At the hybrid DFT (HSE06) level, Pt3Pd (I4/mmm) (+3% biaxial strain in (001), no Poisson relaxation) shows an electronic DOS in a window of about ±0.2 eV centered on the Fermi energy of 1.267 states/eV per atom, a mean Fermi speed of 3.327 10⁵ m/s, an energy relative to the unstrained structure of 38.13 meV/atom and an average in-plane normal stress (+ tensile, − compressive) of 12.43 GPa. According to DFT (r2SCAN), La2Rh4ZnIn5 (Cmmm) has a D_calc of 8.756 g/cm^3, an average nearest-neighbor distance ⟨d_NN⟩ of 2.776 Å, a unit-cell parameter a of 5.804 Å, a b-axis length of 10.17 Å, a c-axis length of 8.537 Å and an average distance d_avg from Zn to the 8 nearest atoms of 2.762 Å. At the DFT-PBEsol level, CsLiSe (P4/nmm) shows a bulk modulus B_0 of 21 GPa. According to hybrid DFT (HSE06), Ni6HfAl (P-6m2) has an E_f of -0.38 eV atom⁻¹.